DFT results

Rb2AgPS4 (space group P-1, triclinic), point defect V(S)× (site 2 of 4), 32-atom supercell, referenced to the pure elements
functional: optB88-vdW
remark: doubtful: it includes the strain energy of another functional's geometry
formation enthalpy: 1.81 eV